DFT results

formula; system; functional; open-circuit LA velocity along c, vL^D [km/s]
wurtzite-type AlN with strontium substituted on 12.5% and tin on 12.5% of the cation sites; zero pressure, one Al36Sr6Sn6N48 SQS; r²SCAN; 8.51